DFT results

* AgAu2GeTe4 [I-42m]: r2SCAN+rVV10 interband ε2 (3 eV) 9.0, interband ε2 (5 eV) 7.5
* La3RuN [Pnma]: r²SCAN interband ε2 (0.5 eV) 63, interband ε2 (0.75 eV) 35, interband ε2 (1 eV) 21, interband ε2 (1.25 eV) 19, interband ε2 (1.5 eV) 18, interband ε2 (2 eV) 18
* YAu11Ga [C2/m]: r²SCAN interband ε2 (3 eV) 9.3, interband ε2 (5 eV) 5.1
* La2PtCu3Ge4 [P-4m2]: r²SCAN interband ε2 (0.5 eV) 79, interband ε2 (0.75 eV) 39, interband ε2 (1 eV) 27, interband ε2 (1.25 eV) 20, interband ε2 (1.5 eV) 19, interband ε2 (2 eV) 16
* β′-AuZn: r²SCAN interband ε2 (3 eV) 11, interband ε2 (5 eV) 3.6
* Co4Ga3Al [P4/mmm]: r²SCAN interband ε2 (3 eV) 8.6, interband ε2 (5 eV) 10
* PtAu2Zn8 [C2/m]: r²SCAN interband ε2 (0.5 eV) 87, interband ε2 (0.75 eV) 56, interband ε2 (1 eV) 35, interband ε2 (1.25 eV) 25, interband ε2 (1.5 eV) 18, interband ε2 (2 eV) 13
* La3BC2Br2 [Pnma]: r²SCAN interband ε2 (0.5 eV) 32, interband ε2 (0.75 eV) 28, interband ε2 (1 eV) 10, interband ε2 (1.25 eV) 5.1, interband ε2 (1.5 eV) 3.8, interband ε2 (2 eV) 3.1
* V6PdAs [Pm-3]: r²SCAN interband ε2 (3 eV) 19, interband ε2 (5 eV) 9.8
* FeCo2 [Cmcm]: r²SCAN interband ε2 (3 eV) 18, interband ε2 (5 eV) 4.6
* Hf3TiPt2N [Immm]: r²SCAN interband ε2 (3 eV) 11, interband ε2 (5 eV) 13
* V2MnIr3 [Cmmm]: r²SCAN interband ε2 (0.5 eV) 63, interband ε2 (0.75 eV) 45, interband ε2 (1 eV) 40, interband ε2 (1.25 eV) 37, interband ε2 (1.5 eV) 38, interband ε2 (2 eV) 41
* PtTeS [C2/m]: r2SCAN+rVV10 interband ε2 (0.5 eV) 7.6, interband ε2 (0.75 eV) 15, interband ε2 (1 eV) 21, interband ε2 (1.25 eV) 35, interband ε2 (1.5 eV) 30, interband ε2 (2 eV) 22
* BaMnGe [P4/nmm]: r²SCAN interband ε2 (3 eV) 11, interband ε2 (5 eV) 7.2
* Sr2Cu3Zn [Fmmm]: r²SCAN interband ε2 (0.5 eV) 48, interband ε2 (0.75 eV) 23, interband ε2 (1 eV) 12, interband ε2 (1.25 eV) 12, interband ε2 (1.5 eV) 20, interband ε2 (2 eV) 9.8
* ZrCrAs2 [P-3m1]: r²SCAN interband ε2 (0.5 eV) 46, interband ε2 (0.75 eV) 29, interband ε2 (1 eV) 27, interband ε2 (1.25 eV) 30, interband ε2 (1.5 eV) 19, interband ε2 (2 eV) 11
* TaNbRhCu [Pmmm]: r²SCAN interband ε2 (0.5 eV) 72, interband ε2 (0.75 eV) 62, interband ε2 (1 eV) 46, interband ε2 (1.25 eV) 37, interband ε2 (1.5 eV) 36, interband ε2 (2 eV) 24
* Ti7NbN8 [Fm-3m]: r²SCAN interband ε2 (3 eV) 1.8, interband ε2 (5 eV) 5.6
* Ti5MnIr4 [P4/mmm]: r²SCAN interband ε2 (0.5 eV) 67, interband ε2 (0.75 eV) 54, interband ε2 (1 eV) 31, interband ε2 (1.25 eV) 27, interband ε2 (1.5 eV) 28, interband ε2 (2 eV) 30
* Cu3Ag [C2/c]: r²SCAN interband ε2 (3 eV) 6.1, interband ε2 (5 eV) 4.9
* CeCo2P2 [I4/mmm]: r²SCAN interband ε2 (3 eV) 13, interband ε2 (5 eV) 9.7
* Ir2CrAl [P4/mmm]: r²SCAN interband ε2 (3 eV) 28, interband ε2 (5 eV) 8.0
* Zr2Fe [I4/mcm]: r²SCAN interband ε2 (0.5 eV) 101, interband ε2 (0.75 eV) 77, interband ε2 (1 eV) 53, interband ε2 (1.25 eV) 37, interband ε2 (1.5 eV) 30, interband ε2 (2 eV) 21
* Sc3Pd2Zn [P4/mmm]: r²SCAN interband ε2 (3 eV) 6.9, interband ε2 (5 eV) 13
* LaMg2Al2 [I4/mmm]: r²SCAN interband ε2 (3 eV) 12, interband ε2 (5 eV) 4.8
* TaNb2Ru [P4/mmm]: r²SCAN interband ε2 (0.5 eV) 81, interband ε2 (0.75 eV) 67, interband ε2 (1 eV) 54, interband ε2 (1.25 eV) 47, interband ε2 (1.5 eV) 48, interband ε2 (2 eV) 47
* In9SnTe6 [I4/m]: r2SCAN+rVV10 interband ε2 (0.5 eV) 12, interband ε2 (0.75 eV) 15, interband ε2 (1 eV) 18, interband ε2 (1.25 eV) 25, interband ε2 (1.5 eV) 35, interband ε2 (2 eV) 41
* RbTe2O6 [Fd-3m]: r²SCAN interband ε2 (0.5 eV) 13, interband ε2 (0.75 eV) 13, interband ε2 (1 eV) 18, interband ε2 (1.25 eV) 8.2, interband ε2 (1.5 eV) 3.0, interband ε2 (2 eV) 0.64
* In7Ga4 [P-6m2]: r²SCAN interband ε2 (3 eV) 7.4, interband ε2 (5 eV) 1.5
* Ba3In2Sn2 [C2/m]: r²SCAN interband ε2 (3 eV) 12, interband ε2 (5 eV) 5.5
* Fe6NiPt [Cmmm]: r²SCAN interband ε2 (0.5 eV) 84, interband ε2 (0.75 eV) 57, interband ε2 (1 eV) 31, interband ε2 (1.25 eV) 23, interband ε2 (1.5 eV) 22, interband ε2 (2 eV) 16
* Nb12ZnIn3 [Pmmm]: r²SCAN interband ε2 (3 eV) 20, interband ε2 (5 eV) 9.0